Computed values

* hafnium zirconate (I41/a, No. 88), neutral Zr-on-Hf antisite defect (Zr_Hf), 24-atom cell, from the pure elements: PET-OMat-S+D3(BJ) (machine-learned potential) formation energy 0.28 eV
* W2Ni3Si Laves phase, neutral W monovacancy (V_W), 36-atom cell, from the pure elements: DFT-PBEsol (remark: doubtful: it includes the strain energy of another functional's geometry) formation energy 3.29 eV
* C1 Mo3 N3 Nb1 (P3m1, No. 156), neutral N monovacancy (V_N) (site 1 of 3), 32-atom cell, from the pure elements: PET-OMat-S (machine-learned potential) formation energy 1.49 eV
* MgCdZn2O4 (P3m1), neutral H interstitial, 48-atom cell, from the pure elements: MACE-MPA-0+D3(BJ) (machine-learned potential) formation energy 0.60 eV
* hcp Cu (P63/mmc), neutral Cu vacancy, 36-atom cell, from the pure elements: EAM (force field) formation energy 1.27 eV [measured: Cu (fcc, Fm-3m): vacancy formation energy 1.24 eV (positron annihilation)]
* Al1 Na1 Si1 (P4/nmm, No. 129), neutral O interstitial (O_i), 24-atom cell, from the pure elements: DFT (r2SCAN) (remark: doubtful) formation energy -3.55 eV
* gallium monoselenide, neutral Se monovacancy (V_Se) in a sheet, 36-atom cell, Ga-rich: MACE-MPA-0+D3(BJ) (machine-learned potential) formation energy 1.56 eV
* Cr3Si-type Nb3Pt, neutral Pt-on-Nb antisite defect (Pt_Nb), 32-atom cell, Nb-rich: SevenNet-0 (machine-learned potential) formation energy 1.12 eV